DFT results

## CO2 (Pa-3), at 2 GPa
HSE06+D3 results
electron band mass: 0.71 m_e